{"formula": "zinc blende beryllium telluride", "case": "[110] axis strained uniaxially by -1.5%", "xc": "HSE06 hybrid DFT", "calculated smallest direct gap [eV]": 4.296, "energy relative to the unstrained cell [meV/atom]": 1.863, "uniaxial stress, positive in tension [GPa]": -1.733, "measured": "unstrained BeTe (F-43m): smallest direct gap 4.1 eV (298 K)"}
{"formula": "PbSiN2", "sg": "I-42d", "case": "keeping the CaSiN2 lattice", "xc": "r2SCAN meta-GGA", "calculated smallest direct gap [eV]": 1.264}
{"formula": "germanium(IV) sulfide", "sg": "P42/nmc", "xc": "TASK", "calculated smallest direct gap [eV]": 2.446}
{"formula": "Be2Si2PSb3", "sg": "C2", "xc": "HSE06 hybrid DFT", "calculated smallest direct gap [eV]": 1.269, "hole mass (harmonic mean over directions) [m_e]": 0.222}
{"formula": "Ge2Si", "sg": "P-3m1", "case": "+1.5% equibiaxial strain in (0001), other strain components zero", "xc": "MS2", "calculated smallest direct gap [eV]": 0.728}
{"formula": "La2O2Se", "sg": "I4/mmm", "xc": "HSE06 hybrid DFT", "calculated smallest direct gap [eV]": 3.607}
{"formula": "β-molybdenum disilicide", "sg": "P6222", "case": "+2.4% equibiaxial strain in (10-10), other strain components zero", "xc": "WC", "remark": "doubtful: the gap is so narrow that the bands may be crossed or inverted", "calculated smallest direct gap [eV]": 0.514}
{"formula": "cubic spinel cadmium indate", "xc": "PBE0", "calculated smallest direct gap [eV]": 3.325}
{"formula": "B7N4As3", "sg": "I-4m2", "xc": "evGW0@r2SCAN", "calculated smallest direct gap [eV]": 0.872}
{"formula": "SnK2Se3", "sg": "P-1", "case": "-1.5% equibiaxial strain in (001), other strain components zero", "xc": "HSE06 hybrid DFT", "calculated smallest direct gap [eV]": 2.643}
{"formula": "Al2In2P3As", "sg": "R3m", "case": "[0001] axis strained uniaxially by +2%", "xc": "DFT (PBEsol)", "calculated smallest direct gap [eV]": 0.752}
{"formula": "Ga4In3P4As3", "sg": "R3m", "xc": "HSE06 hybrid DFT", "calculated smallest direct gap [eV]": 0.768, "hole mass (harmonic mean over directions) [m_e]": 0.199}
{"formula": "ZnCdMgO3", "sg": "P3m1", "case": "[1-100] axis strained uniaxially by -0.75%", "xc": "HSE06 hybrid DFT", "calculated smallest direct gap [eV]": 1.990}
{"formula": "TlMgLiO3", "sg": "Imm2", "xc": "DSH", "calculated smallest direct gap [eV]": 3.408}
{"formula": "antimony tribromide", "sg": "P-1", "case": "under an applied pressure of 2 GPa", "xc": "HSE06+D3(BJ)", "calculated smallest direct gap [eV]": 2.666}
{"formula": "Ga3Os", "sg": "P42/mnm", "xc": "N12", "calculated smallest direct gap [eV]": 0.960}
{"formula": "Al2S2ClBr", "sg": "Cm", "xc": "HSE06+D3", "calculated smallest direct gap [eV]": 4.463}
{"formula": "SnPb3MgS5", "sg": "R3m", "xc": "r2SCAN+SOC", "remark": "doubtful: the gap is so narrow that the bands may be crossed or inverted", "calculated smallest direct gap [eV]": 0.311}
{"formula": "BiAuSr2O6", "sg": "C2/m", "case": "+1.6% (010) biaxial strain", "xc": "HISS", "calculated smallest direct gap [eV]": 3.609}
{"formula": "OsYNaH6", "sg": "F-43m", "xc": "r2SCAN+rVV10+SOC", "calculated smallest direct gap [eV]": 3.088}
{"formula": "C2S", "sg": "Fddd", "xc": "HSE06 hybrid DFT", "calculated smallest direct gap [eV]": 6.212, "shear modulus (Hill average) [GPa]": 49.11, "Young's modulus (Hill average) [GPa]": 127.4, "Poisson's ratio (Hill average)": 0.297, "longitudinal speed of sound in a polycrystal [km/s]": 7.409, "transverse speed of sound in a polycrystal [km/s]": 3.978, "measured": "Ca2SiO4 (phase not stated): Young's modulus 140 GPa"}
{"formula": "NaBeBi", "sg": "P63/mmc", "xc": "DFT-LDA", "calculated smallest direct gap [eV]": 0.885}
{"formula": "PtSeO4", "sg": "I-4", "case": "on the lattice of PtSO4", "xc": "HSE06 hybrid DFT", "calculated smallest direct gap [eV]": 3.339}
{"formula": "ZnCdMgS3", "sg": "R3m", "case": "uniaxial strain ∥ [11-20]: +2%, transverse dimensions constant", "xc": "DFT (PBEsol)", "calculated smallest direct gap [eV]": 1.633}